DFT results

Crystal; Symmetry; Method; Remark; Enthalpy of formation [eV atom⁻¹]; lab value
MoO4Zn; P21/c, #14; r²SCAN+D3(BJ)-ATM; -; -1.91; MoO4Zn (P-1): formation enthalpy = -1139.7 kJ/mol, or -1.9687 eV/atom
AsP3Si2Sr2; C2, #5; PBEsol; -; -0.69; -
F6RbScSn; P1, #1; r²SCAN; doubtful; -3.35; -
Fe2Al; I4/mcm; WC; doubtful: it includes the strain energy of another functional's geometry; 0.09; -
Ba3Zr2PbO9; P-3m1; LAK; doubtful: it includes the strain energy of another functional's geometry; -3.11; -
Cu3FeIn2S6; C2, #5; PBEsol; not the ground state; -0.44; -
ordered Ba0.2Sr0.8; R-3m, #166; HSE06; -; 0.02; -
K2Ag2ZrSe4; C2/m; LDA; -; -0.96; -
BiLa6S12; R-3, #148; PBEsol; -; -1.72; -
KRbSSe; P3m1, #156; RPA@r²SCAN; -; -1.16; -
MgPt3In2; P-3m1; r²SCAN; -; -0.64; -
InAlGe2; P4/mmm; PET-OMAD-S (machine-learned potential); doubtful: it relaxed to a cell whose proportions differ from the given one's by over 8%; 0.14; -
AsMgPSn; Cc, #9; PBEsol; -; -0.28; -
Cs3Cu3As2; R-3m; PET-OMat-S (machine-learned potential); -; -0.28; -
Cr2V3W7; Immm, #71; PBEsol; -; -0.05; -
FeSi2; Fmmm, #69; SevenNet-l3i5 (machine-learned potential); -; -0.37; FeSi2 (β-lebeauite, Cmce): formation enthalpy = -19.4 kcal/mol (298 K)